Computed values

am-InGaZnO₄, In atom (bonded to 6 O; 3.61 Å from the defect) at interstitial H (charge +1; as a hydroxyl; nearest metals Ga at 2.6 Å, In at 2.6 Å, Zn at 2.6 Å, Zn at 2.9 Å and Ga at 3.2 Å) by HSE06 on r²SCAN geometries (remark: such values missed their lab check, which had only other elements; a learned potential made the glass; includes a lasting rearrangement of the glass) => ¹¹⁵In NMR quadrupolar coupling parameter C_Q -179 MHz
quartz (SiO₂) (space group P3₂21), bromine dopant on an oxygen site (Br_O), net spin 0 μB at charge +1 and 1 μB at charge 0 by DD-r²SCAN (remark: such values missed their lab check) => E(q = +1, R_eq of q = 0) − E(q = +1, R_eq of q = +1) 3.36 eV